Computed values

At the DFT-r2SCAN level, an O atom (bonded to 1 Ga and 2 Zn; 3.72 Å from the defect) at interstitial H (charge -1; as a hydroxyl; nearest metals Zn at 2.4 Å, Zn at 2.4 Å, Zn at 2.7 Å, Zn at 2.9 Å and Ga at 3.3 Å) in gallium zinc oxide (amorphous, 1 Ga per 2 Zn) (remark: such values missed their lab check; a learned potential made the glass; metals trap two of the electrons, and in HSE06 such forms are almost never as stable as charge +1; includes a lasting rearrangement of the glass) shows a quadrupole coupling C_Q of ¹⁷O of 4.42 MHz and a field-gradient asymmetry η of 0.76. According to HSE06 on r2SCAN geometries, an O atom (bonded to 1 In and 2 Ga; 3.46 Å from the defect) at an O vacancy (charge +2; the missing O was bonded to 1 In and 2 Ga; nearest metals In at 2.0 Å, Ga at 2.3 Å, Ga at 2.5 Å, Ga at 3.5 Å and Ga at 3.7 Å) in amorphous multicomponent oxide with In, Ga and Zn cations in a mole ratio of 2:3:1 (remark: such values missed their lab check; a learned potential made the glass; includes a lasting rearrangement of the glass) has a quadrupole coupling C_Q of ¹⁷O of 4.68 MHz. According to DFT-r2SCAN, an O atom (bonded to 1 In and 3 Zn; 2.61 Å from the defect) at interstitial H (charge -1; as H on metal; nearest metals Zn at 1.6 Å, Zn at 2.4 Å, Zn at 2.4 Å, Zn at 2.7 Å and Zn at 3.2 Å) in indium zinc oxide (amorphous, 1 In per 3 Zn) (remark: such values missed their lab check; a learned potential made the glass; usually not the lowest form at this charge; includes a lasting rearrangement of the glass; the sign means little, as η is near 1) has a quadrupole coupling C_Q of ¹⁷O of -1.84 MHz and a field-gradient asymmetry η of 0.92. According to DFT-r2SCAN, an O atom (bonded to 2 In and 1 Zn; 3.72 Å from the defect) at an O vacancy holding one H (charge +1; as H on metal; the missing O was bonded to 4 In; nearest metals In at 2.1 Å, In at 2.3 Å, In at 2.5 Å, In at 2.6 Å and Ga at 3.3 Å) in amorphous multicomponent oxide with In, Ga and Zn cations in a mole ratio of 4:1:1 (remark: such values missed their lab check; a learned potential made the glass) has a quadrupole coupling C_Q of ¹⁷O of 3.75 MHz and a field-gradient asymmetry η of 0.42. According to r2SCAN with semicore states, an O atom (bonded to 1 In, 1 Ga and 2 Zn at 1.85 to 2.25 Å) in InGaZnO4 (amorphous, quench rate = 3 K/ps) (defect-free, quenched sample 6) (remark: such values missed their lab check; a learned potential made the glass) has a quadrupole coupling C_Q of ¹⁷O of 2.57 MHz. At the r2SCAN with semicore states level, an O atom (bonded to 3 Ga at 1.81 to 1.92 Å) in gallium zinc oxide (amorphous, 5 Ga per 1 Zn) (defect-free, quenched sample 7) (remark: such values missed their lab check; a learned potential made the glass) shows a quadrupole coupling C_Q of ¹⁷O of 4.83 MHz. At the LAK on r2SCAN geometries level, an O atom (bonded to 2 In and 1 Ga at 2.01 to 2.11 Å) in indium gallium oxide (amorphous, 2 In per 1 Ga) (defect-free, quenched sample 3) (remark: such values missed their lab check; a learned potential made the glass) shows a quadrupole coupling C_Q of ¹⁷O of 3.24 MHz. At the LAK on r2SCAN geometries level, an O atom (bonded to 4 In; to 3 In without the defect; 3.03 Å from the defect) at an O vacancy (charge +2; the missing O was bonded to 3 In; nearest metals In at 1.9 Å, In at 2.0 Å, In at 2.2 Å, In at 3.7 Å and In at 3.9 Å) in indium zinc oxide (amorphous, 5 In per 1 Zn) (remark: such values missed their lab check; a learned potential made the glass) shows a quadrupole coupling C_Q of ¹⁷O of 1.48 MHz. At the DFT-r2SCAN level, an O atom (bonded to 3 In and 1 Zn; 3.54 Å from the defect) at interstitial H (charge +1; as a hydroxyl; nearest metals In at 2.6 Å, In at 2.7 Å, In at 2.7 Å, Zn at 2.8 Å and In at 2.9 Å) in indium zinc oxide (amorphous, 2 In per 1 Zn) (remark: such values missed their lab check; a learned potential made the glass; includes a lasting rearrangement of the glass) shows a quadrupole coupling C_Q of ¹⁷O of 1.28 MHz and a field-gradient asymmetry η of 0.26. At the LAK on r2SCAN geometries level, an O atom (bonded to 2 In and 1 Ga at 1.80 to 2.20 Å) in amorphous In-Ga oxide (In:Ga = 1:2) (defect-free, quenched sample 4) (remark: such values missed their lab check; a learned potential made the glass) shows a quadrupole coupling C_Q of ¹⁷O of 3.06 MHz. At the HSE06 on r2SCAN geometries level, an O atom (bonded to 1 In, 1 Ga and 2 Zn; 3.18 Å from the defect) at interstitial H (charge -1; as H on metal; nearest metals Zn at 1.7 Å, Zn at 1.8 Å, In at 3.0 Å, Ga at 3.0 Å and In at 3.2 Å) in amorphous multicomponent oxide with In, Ga and Zn cations in a mole ratio of 2:1:2 (remark: such values missed their lab check; a learned potential made the glass; usually not the lowest form at this charge) shows a quadrupole coupling C_Q of ¹⁷O of 3.08 MHz. At the LAK on r2SCAN geometries level, an O atom (bonded to 1 Ga and 2 Zn at 1.85 to 1.91 Å) in amorphous multicomponent oxide with In, Ga and Zn cations in a mole ratio of 1:3:6 (defect-free, quenched sample 6) (remark: such values missed their lab check; a learned potential made the glass) shows a quadrupole coupling C_Q of ¹⁷O of -2.98 MHz. According to LAK on r2SCAN geometries, an O atom (bonded to 1 In and 3 Zn at 2.00 to 2.20 Å) in indium zinc oxide (amorphous, 1 In per 2 Zn) (defect-free, quenched sample 3) (remark: such values missed their lab check; a learned potential made the glass) has a quadrupole coupling C_Q of ¹⁷O of -2.74 MHz. At the LAK on r2SCAN geometries level, an O atom (bonded to 2 Ga and 1 Zn; 3.10 Å from the defect) at interstitial H (charge +1; as a hydroxyl; nearest metals Ga at 2.4 Å, Zn at 2.6 Å, Zn at 2.9 Å, Ga at 3.2 Å and Zn at 3.2 Å) in gallium zinc oxide (amorphous, 1 Ga per 1 Zn) (remark: such values missed their lab check; a learned potential made the glass; includes a lasting rearrangement of the glass) shows a quadrupole coupling C_Q of ¹⁷O of 5.31 MHz. At the LAK on r2SCAN geometries level, an O atom (bonded to 2 Ga and 1 Zn; 3.14 Å from the defect) at interstitial H (charge -1; as H on metal; nearest metals Ga at 1.6 Å, Zn at 2.1 Å, Zn at 2.8 Å, Ga at 2.9 Å and Zn at 3.5 Å) in gallium zinc oxide (amorphous, 2 Ga per 1 Zn) (remark: such values missed their lab check; a learned potential made the glass; usually not the lowest form at this charge; includes a lasting rearrangement of the glass) shows a quadrupole coupling C_Q of ¹⁷O of 4.93 MHz. At the LAK on r2SCAN geometries level, an O atom (bonded to 4 In; 4.00 Å from the defect) at interstitial H (charge -1; as a hydroxyl; nearest metals In at 2.6 Å, In at 2.7 Å, In at 2.7 Å, In at 2.9 Å and In at 3.5 Å) in amorphous In2O3 (remark: such values missed their lab check; a learned potential made the glass; it may ionize in a larger cell; metals trap two of the electrons, and in HSE06 such forms are almost never as stable as charge +1; includes a lasting rearrangement of the glass; the sign means little, as η is near 1) shows a quadrupole coupling C_Q of ¹⁷O of -2.68 MHz. According to HSE06 on r2SCAN geometries, an O atom (bonded to 2 In and 2 Zn; 3.06 Å from the defect) at interstitial H (charge -1; as H on metal; nearest metals In at 1.9 Å, In at 1.9 Å, Ga at 3.2 Å, Ga at 3.3 Å and Ga at 3.3 Å) in amorphous In-Ga-Zn oxide (In:Ga:Zn = 3:1:1) (remark: such values missed their lab check; a learned potential made the glass; usually not the lowest form at this charge; the sign means little, as η is near 1) has a quadrupole coupling C_Q of ¹⁷O of 2.99 MHz. At the DFT-r2SCAN level, an O atom (bonded to 2 Ga; 2.99 Å from the defect) at an O vacancy (charge +2; the missing O was bonded to 2 Ga and 1 Zn; nearest metals Ga at 2.1 Å, Ga at 2.4 Å, Ga at 2.8 Å, Ga at 3.0 Å and Zn at 3.2 Å) in amorphous multicomponent oxide with In, Ga and Zn cations in a mole ratio of 1:4:1 (remark: such values missed their lab check; a learned potential made the glass; the sign means little, as η is near 1) shows a quadrupole coupling C_Q of ¹⁷O of 4.79 MHz and a field-gradient asymmetry η of 0.96. At the DFT-r2SCAN level, an O atom (bonded to 3 In and 1 Ga; to 2 In and 1 Ga without the defect; 3.03 Å from the defect) at interstitial H (charge +1; as a hydroxyl; nearest metals Ga at 2.4 Å, In at 2.6 Å, In at 2.8 Å, In at 2.9 Å and Zn at 3.2 Å) in amorphous multicomponent oxide with In, Ga and Zn cations in a mole ratio of 10:1:1 (remark: such values missed their lab check; a learned potential made the glass; includes a lasting rearrangement of the glass) shows a quadrupole coupling C_Q of ¹⁷O of 2.02 MHz and a field-gradient asymmetry η of 0.69. At the DFT-r2SCAN level, an O atom (bonded to 1 In and 2 Zn; 3.41 Å from the defect) at an O vacancy holding one H (charge +1; as H on metal; the missing O was bonded to 2 In and 2 Zn; nearest metals Zn at 2.0 Å, In at 2.1 Å, In at 2.1 Å, Ga at 3.7 Å and Ga at 3.7 Å) in amorphous In-Ga-Zn oxide (In:Ga:Zn = 5:1:6) (remark: such values missed their lab check; a learned potential made the glass; includes a lasting rearrangement of the glass) shows a quadrupole coupling C_Q of ¹⁷O of 3.06 MHz and a field-gradient asymmetry η of 0.78. According to HSE06 on r2SCAN geometries, an O atom (bonded to 1 In and 2 Ga; 3.75 Å from the defect) at an O vacancy (charge +2; the missing O was bonded to 1 In and 2 Ga; nearest metals In at 2.2 Å, Ga at 2.4 Å, Ga at 2.8 Å, Ga at 2.9 Å and Zn at 3.0 Å) in amorphous In-Ga-Zn oxide (In:Ga:Zn = 1:3:2) (remark: such values missed their lab check; a learned potential made the glass) has a quadrupole coupling C_Q of ¹⁷O of 5.52 MHz. According to HSE06 on r2SCAN geometries, an O atom (neighbours Ga at 1.90 Å (which has 4 O), Zn at 1.91 Å (4 O), In at 2.08 Å (5 O); 3.68 Å from the defect) at interstitial H (charge -1; as H on metal; nearest metals Zn at 1.7 Å, Ga at 1.8 Å, In at 2.6 Å, Ga at 3.0 Å and Zn at 3.0 Å) in amorphous multicomponent oxide with In, Ga and Zn cations in a mole ratio of 2:1:3 (remark: such values missed their lab check; a learned potential made the glass; usually not the lowest form at this charge) has a quadrupole coupling C_Q of ¹⁷O of 4.59 MHz and a field-gradient asymmetry η of 0.11. At the HSE06 on r2SCAN geometries level, an O atom (bonded to 2 Ga and 1 Zn; to 2 Ga and 2 Zn without the defect; 1.51 Å from the defect) at interstitial H (charge -1; as a hydroxyl; nearest metals Ga at 2.2 Å, Zn at 2.4 Å, Zn at 2.5 Å, Ga at 2.5 Å and Zn at 2.6 Å) in amorphous multicomponent oxide with In, Ga and Zn cations in a mole ratio of 1:2:1 (remark: such values missed their lab check; a learned potential made the glass; metals trap two of the electrons, and in HSE06 such forms are almost never as stable as charge +1; includes a lasting rearrangement of the glass) shows a quadrupole coupling C_Q of ¹⁷O of -4.67 MHz. At the LAK on r2SCAN geometries level, an O atom (bonded to 1 Ga and 3 Zn; 3.28 Å from the defect) at interstitial H (charge -1; as H on metal; nearest metals Zn at 1.7 Å, In at 2.0 Å, Zn at 2.8 Å, In at 3.3 Å and Zn at 3.4 Å) in amorphous multicomponent oxide with In, Ga and Zn cations in a mole ratio of 1:1:4 (remark: such values missed their lab check; a learned potential made the glass; usually not the lowest form at this charge) shows a quadrupole coupling C_Q of ¹⁷O of -2.49 MHz.